Q: What does DFT (PBEsol) give for a (001) slab of tetragonal Sn₂Pb₃SeTe₄ [I4/mmm] (thickness t = 15.8 Å)?
A: The valence band maximum below the vacuum level is 3.97 eV.

Q: What does r²SCAN+SOC give for the (100) surface of HgTlCl [P4/nmm] (6.5 Å film)?
A: The valence band maximum below the vacuum level is 5.58 eV.

Q: What does r2SCAN meta-GGA give for a (001) slab of monoclinic Ag₂SO₃ [P2₁/c] (thickness t = 9.4 Å)?
A: The valence band maximum below the vacuum level is 6.21 eV.

Task: estimate the HISS result for a (11-20) slab of rhombohedral NiMnF₆ [R-3] (thickness t = 9.9 Å).
Answer: valence band maximum below the vacuum level 9.79 eV

Q: What does r2SCAN meta-GGA give for the (110) surface of MgSO4 [I41/amd] (11.6 Å film)?
A: The valence band maximum below the vacuum level is 8.32 eV.

Task: estimate the r2SCAN meta-GGA result for a (10-10) slab of trigonal Cd₂MgSe₃ [P-3m1] (thickness t = 13.7 Å).
Answer: valence band maximum below the vacuum level 6.11 eV

Q: What does r²SCAN+D3(BJ)-ATM give for Br substituting for S in a sheet of Mo2SSe2Te (25% Br) (remark: doubtful)?
A: The valence band maximum below the vacuum level is 3.90 eV.

Task: estimate the r2SCAN meta-GGA result for a (010) slab of orthorhombic SnAg₂Se₃ [Cmc2₁] (thickness t = 3.7 Å).
Answer: valence band maximum below the vacuum level 5.33 eV

Q: What does r²SCAN+D3(BJ) give for a two-dimensional structure of monoclinic GaCl [C2/m] (2 ML)?
A: The valence band maximum below the vacuum level is 4.85 eV.

Q: What does r2SCAN meta-GGA give for a (010) slab of monoclinic CaSrO₄ [C2/m] (thickness t = 4.7 Å)?
A: The valence band maximum below the vacuum level is 3.90 eV.

Task: estimate the r2SCAN meta-GGA result for a (100) slab of tetragonal TaGdNaKO₅ [P4/nmm] (thickness t = 8.5 Å).
Answer: valence band maximum below the vacuum level 4.12 eV

Q: What does r²SCAN+D3(BJ) give for a sheet of VSe2H [R3m] (3 layers)?
A: The valence band maximum below the vacuum level is 5.56 eV.

Task: estimate the DFT (PBEsol) result for a thin (010)-oriented layer of Fe₂PVO₇ (film thickness ca. 8 Å, Miller–Bravais indices {11-20} in the underlying hexagonal lattice).
Answer: valence band maximum below the vacuum level 5.35 eV

Task: estimate the TM result for a two-dimensional structure of monoclinic Sb₂SSeTe [C2/m] (layer count 1).
Answer: valence band maximum below the vacuum level 5.08 eV

Q: What does DFT (PBEsol) give for the (010) surface of Ag2HgGeSSe3 [Cm] (16.6 Å film)?
A: The valence band maximum below the vacuum level is 5.70 eV.

Task: estimate the r2SCAN meta-GGA result for a (11-20) slab of trigonal CoLiRb₂Cl₆ [P-3m1] (thickness t = 10.3 Å).
Answer: valence band maximum below the vacuum level 6.45 eV

Q: What does HSE06 hybrid DFT give for the (100) surface of BiGaO3 [Pnma] (8.4 Å film)?
A: The valence band maximum below the vacuum level is 6.19 eV.

Task: estimate the optPBE-vdW result for the (010) surface of Sr2ScNbO6 [P21/c] (5.7 Å film).
Answer: valence band maximum below the vacuum level 5.09 eV

Task: estimate the vdW-DF3-opt2 result for a (0001) slab of rhombohedral Bi₂S₃ [R-3c] (thickness t = 9.3 Å).
Answer: valence band maximum below the vacuum level 5.02 eV

Task: estimate the revTPSS result for a (11-20) slab of rhombohedral Ge₂STe [R3m] (thickness t = 6.0 Å).
Answer: valence band maximum below the vacuum level 4.73 eV

Q: What does r2SCAN meta-GGA give for a (010) slab of monoclinic Bi₂MnMgS₄Cl₂ [C2/m] (thickness t = 5.7 Å) (remark: not the ground state)?
A: The valence band maximum below the vacuum level is 5.16 eV.

Q: What does DFT (PBEsol) give for a thin (001)-oriented layer of NbRhO₄ (around 13 Å in thickness, indices relative to the ordered structure's axes)?
A: The valence band maximum below the vacuum level is 5.80 eV.

Q: What does r2SCAN meta-GGA give for a (100) slab of monoclinic CdK₂SbH [P2₁/m] (thickness t = 14.1 Å)?
A: The valence band maximum below the vacuum level is 2.04 eV.

Q: What does rVV10 give for a two-dimensional structure of monoclinic PoHgSe₂ [C2/m] (3 ML)?
A: The valence band maximum below the vacuum level is 4.99 eV.

Q: What does DFT-LDA give for a two-dimensional structure of monoclinic W₂S₃Te [C2/m] (layer count 1) (remark: doubtful)?
A: The valence band maximum below the vacuum level is 5.92 eV.

Task: estimate the DFT (PBEsol) result for a (11-20) slab of rhombohedral Al₂Ga₃P₃Sb₂ [R3m] (thickness t = 6.1 Å).
Answer: valence band maximum below the vacuum level 5.13 eV

Q: What does HSEsol+SOC give for the (101) surface of Rb2TeCl2Br4 [I4/m] (12.2 Å film)?
A: The valence band maximum below the vacuum level is 6.55 eV.

Task: estimate the r2SCAN meta-GGA result for a two-dimensional structure of orthorhombic WSSe [Pmma] (2 ML).
Answer: valence band maximum below the vacuum level 5.30 eV

Task: estimate the r²SCAN+rVV10 result for the (001) surface of AgBO2 [C2/c] (5.7 Å film).
Answer: valence band maximum below the vacuum level 6.61 eV

Q: What does r²SCAN+SOC give for a (100) slab of orthorhombic WYN₃ [Ama2] (thickness t = 3.7 Å)?
A: The valence band maximum below the vacuum level is 4.41 eV.

Task: estimate the HSE06 hybrid DFT result for a (10-11) slab of trigonal Mg₂SrP₂O₈ [P-3] (thickness t = 3.9 Å).
Answer: valence band maximum below the vacuum level 7.65 eV

Task: estimate the DFT (PBEsol) result for a (010) slab of orthorhombic ZnMg₂O₃ [Ama2] (thickness t = 7.9 Å).
Answer: valence band maximum below the vacuum level 5.81 eV